r²SCAN run on monoclinic Y₆N₅ (space group C2/m) finished: maximum phonon frequency = 512 cm^-1, average phonon frequency = 277 cm^-1, Debye temperature Θ_D based on the mean phonon frequency ⟨ω⟩ = 532 K, widest gap in the phonon density of states = 19 cm^-1, E_ZPE = 51.6 meV per atom, specific heat at constant volume at 298 K = 0.386 kJ/(kg K)
r²SCAN run on YHf3N4 (space group P63/mmc) finished: maximum phonon frequency = 538 cm^-1, average phonon frequency = 317 cm^-1, Debye temperature Θ_D based on the mean phonon frequency ⟨ω⟩ = 609 K, widest gap in the phonon density of states = 178 cm^-1, E_ZPE = 59.0 meV per atom, specific heat at constant volume at 298 K = 0.235 kJ/(kg K)
r2SCAN+rVV10 run on Y2Se2S (space group Immm) finished: maximum phonon frequency = 332 cm^-1, highest longitudinal-optic mode frequency at the Brillouin zone centre = 332 cm^-1, average phonon frequency = 156 cm^-1, Debye temperature Θ_D based on the mean phonon frequency ⟨ω⟩ = 300 K, widest gap in the phonon density of states = 0 cm^-1, E_ZPE = 29.1 meV per atom
r²SCAN run on rhombohedral CsZr₂(AsO₄)₃ (space group R-3c) finished: maximum phonon frequency = 1005 cm^-1, average phonon frequency = 383 cm^-1, Debye temperature Θ_D based on the mean phonon frequency ⟨ω⟩ = 734 K, widest gap in the phonon density of states = 312 cm^-1, E_ZPE = 71.2 meV per atom, specific heat at constant volume at 298 K = 0.454 kJ/(kg K)
r2SCAN+U run on trigonal NiGeF₆ (space group P-31c) finished: maximum phonon frequency = 688 cm^-1, average phonon frequency = 331 cm^-1, Debye temperature Θ_D based on the mean phonon frequency ⟨ω⟩ = 635 K, widest gap in the phonon density of states = 48 cm^-1, E_ZPE = 61.5 meV per atom, specific heat at constant volume at 298 K = 0.645 kJ/(kg K)
r²SCAN run on LaAuO (space group P4/nmm) finished: maximum phonon frequency = 533 cm^-1, highest longitudinal-optic mode frequency at the Brillouin zone centre = 532 cm^-1, average phonon frequency = 183 cm^-1, Debye temperature Θ_D based on the mean phonon frequency ⟨ω⟩ = 352 K, widest gap in the phonon density of states = 70 cm^-1, E_ZPE = 34.1 meV per atom
r²SCAN run on triclinic La₆CrGe₂S₁₄ (space group P1) finished: maximum phonon frequency = 433 cm^-1, highest longitudinal-optic mode frequency at the Brillouin zone centre = 433 cm^-1, average phonon frequency = 193 cm^-1, Debye temperature Θ_D based on the mean phonon frequency ⟨ω⟩ = 370 K, widest gap in the phonon density of states = 52 cm^-1, E_ZPE = 35.8 meV per atom
r2SCAN+rVV10 run on C8H4CuN4NiS4 (space group P42/mmc) finished: maximum phonon frequency = 3227 cm^-1, average phonon frequency = 818 cm^-1, Debye temperature Θ_D based on the mean phonon frequency ⟨ω⟩ = 1569 K, widest gap in the phonon density of states = 1641 cm^-1, E_ZPE = 152.1 meV per atom, specific heat at constant volume at 298 K = 0.675 kJ/(kg K)
r²SCAN run on tetragonal Sn₂O(SO₄) (space group P-42₁c) finished: maximum phonon frequency = 1164 cm^-1, highest longitudinal-optic mode frequency at the Brillouin zone centre = 1164 cm^-1, average phonon frequency = 400 cm^-1, Debye temperature Θ_D based on the mean phonon frequency ⟨ω⟩ = 768 K, widest gap in the phonon density of states = 329 cm^-1, E_ZPE = 74.4 meV per atom
r2SCAN+U+rVV10 run on NH4Ni(HCO2)Cl2 (space group C2/c) finished: maximum phonon frequency = 3431 cm^-1, highest longitudinal-optic mode frequency at the Brillouin zone centre = 3431 cm^-1, average phonon frequency = 965 cm^-1, Debye temperature Θ_D based on the mean phonon frequency ⟨ω⟩ = 1852 K, widest gap in the phonon density of states = 1281 cm^-1, E_ZPE = 179.5 meV per atom
r²SCAN run on tetragonal Ba₂InO₃F (space group P4/nmm) finished: maximum phonon frequency = 675 cm^-1, highest longitudinal-optic mode frequency at the Brillouin zone centre = 633 cm^-1, average phonon frequency = 223 cm^-1, Debye temperature Θ_D based on the mean phonon frequency ⟨ω⟩ = 428 K, widest gap in the phonon density of states = 0 cm^-1, E_ZPE = 41.5 meV per atom
r²SCAN run on orthorhombic In₂Mo₃O₁₂ (remark: has imaginary modes) finished: maximum phonon frequency = 1009 cm^-1, highest longitudinal-optic mode frequency at the Brillouin zone centre = 1009 cm^-1